Computed values

With r²SCAN+rVV10 with HSE06 band edges, we obtain for v_{Sb} in hexagonal GeSb₄Te₇ in P3̄m1, No. 164 (2d (1/3, 2/3, z) with z = 0.15, growth limit where the defect's ΔHf is lowest) a ΔHf (EF = E_VBM + Eg/2) of -0.60 eV.